Simulation summary

hexagonal Nb$_4$C$_2$PS in P$\bar{6}$m2, (11$\bar{2}$0) surface plane, film 6.6 angstroms in thickness by DFT-PBE -> surface energy γ 2.16 J/m2
rhombohedral Cd$_3$SSe$_2$ in R3 by DFT-PBE (remark: doubtful: it includes the strain energy of another functional's geometry) -> E$_{form}$ -0.62 eV per atom
CoNiSi4 in P4/mmm, neutral Si-on-Co antisite, under -1% of biaxial strain in the (001) plane, 24-atom cell by DFT (LDA) -> electronic DOS in a window of about ±0.4 eV centered on the Fermi energy 0.267 states/eV per atom
monoclinic Cs$_2$H$_4$AsPO$_8$ in Pm by MACE-MPA-0 (machine-learned potential) (remark: doubtful: the cell and its end members may not have kept one structure) -> mixing energy relative to CsH$_2$AsO$_4$ and CsH$_2$PO$_4$ in the P21/m structure 1.135 meV per atom
rock-salt HfC, (001) surface plane, film 4.6 angstroms in thickness by DFT-PBE -> electronic DOS in a window of about ±0.2 eV centered on the Fermi energy 0.128 states/eV per atom
trigonal VTaC in P$\bar{3}$m1 by DFT-r2SCAN -> electronic DOS in a window of about ±0.4 eV centered on the Fermi energy 0.402 states/eV per atom
rhombohedral SnSb$_2$Te$_4$ in R$\bar{3}$m, sheet, 2 ML by rSCAN -> E$_{vac}$ − E$_{CBM}$ 4.29 eV
tetragonal CrNb$_4$N$_5$ in I4/mmm, (001) surface plane, film 11.0 angstroms in thickness by HSE03 (remark: not the ground state) -> total magnetic moment per atom 0.28 μ_B/atom